Os(0001) on CaF2(110) (fluorite structure) | r²SCAN+rVV10 (remark: this method failed a lab check: a work of adhesion's change between two substrates) | work of separation: 0.560 J/m² | work of adhesion (at most twice the metal's surface energy): 0.559 J/m² | contact angle: 148 degrees
V₂AlC(0001) [P6₃/mmc] on Au(111) [Fm3̄m], coincidence cell 2 | r²SCAN+rVV10 | work of separation: 4.27 J/m² | shortest distance across: 2.71 Å | contact potential: -0.379 eV